Calculated properties

Niobium replacing silicon (site 2 of 4) in triclinic SiO2 (P1) (Nb doping level: 12.5%) was studied in GW (G0W0@r²SCAN) (remark: doubtful), where its calculated widest band gap in the vicinity of the Fermi level equals 4.333 eV. In the lab, undoped SiO2 (amorphous, fused silica) shows a band gap of 8.9 eV.

monoclinic Sc4PtPd2Zn (C2/m) was studied in r2SCAN, where its mean density of states in a window of roughly ±0.4 eV centred on E_F equals 0.654 states/eV per atom.

Within rev-vdW-DF2, TlInZrBr6 (R3) is found to have a ΔH_f of -1.40 eV per atom.

A (001)-oriented surface of cubic BaCuSi (P2_13) (9.8 Å thick layer) was studied in r2SCAN, where its mean density of states in a window of roughly ±0.2 eV centred on E_F equals 0.567 states/eV per atom.

Within HSE06, a neutral barium-site vacancy (14-fold site) in hexagonal Ba3Al5 (P6_3/mmc) (32-atom simulation cell) is found to have a mean density of states in a window of roughly ±0.4 eV centred on E_F of 0.408 states/eV per atom.

Within rVV10, trigonal ordered In0.625Ga0.375Se0.625S0.375 (P3m1) is found to have an elastic stiffness constant C33 of 40.52 GPa, an elastic stiffness constant C44 of 8.11 GPa and a Poisson's ratio (Hill) of 0.287.

Within r²SCAN+D3(BJ), Pt5SSe5Te4 (P3m1) is found to have a lattice constant a of 3.847 angstrom and a lattice parameter c of 25.86 angstrom.

Within r2SCAN, a (100)-oriented surface of monoclinic MnAuO3 (P2_1/m) (13.3 Å thick layer) (remark: not the ground state) is found to have a maximum site-projected spin moment of 3.369 Bohr magnetons.

Within r²SCAN+SOC, UWN4 (P4/mmm) is found to have a mean density of states in a window of roughly ±0.4 eV centred on E_F of 0.340 states/eV per atom.

HfRuSi (Pnma) was studied in vdW-DF-cx, where its mean density of states in a window of roughly ±0.4 eV centred on E_F equals 0.450 states/eV per atom.

A (100)-oriented surface of tetragonal TiNiCu2 (P4/nmm) (9.2 Å thick layer) was studied in r2SCAN, where its average nearest-neighbor distance equals 2.418 angstrom, its film thickness measured between the outermost atomic centers equals 7.835 angstrom and its shortest interatomic distance equals 2.328 angstrom.

Phosphorus replacing tellurium (site 3 of 6) in trigonal MgHg2Te3 (P3m1) (site fraction 1/18) was studied in r2SCAN, where its calculated E_gap (HOMO-LUMO) equals 0.000 eV and its calculated widest band gap in the vicinity of the Fermi level equals 0.227 eV.

The (11-20) surface of TaWN2 (P3m1) (4.5 Å film) was studied in HSE03, where its WF equals 3.61 eV.

Gallium replacing tin (site 2 of 3) in monoclinic MgSn5Te6 (C2/m) (site fraction 1/15) was studied in r2SCAN, where its calculated E_gap (HOMO-LUMO) equals 0.000 eV.

Within r²SCAN+SOC, Pt2Ag (P2/m) is found to have a mean density of states in a window of roughly ±0.4 eV centred on E_F of 0.880 states/eV per atom.

tetragonal LaRuSn3 (I4mm) was studied in PBEsol, where its softest optical mode frequency at q = 0 (negative if unstable) equals 72.66 cm^-1.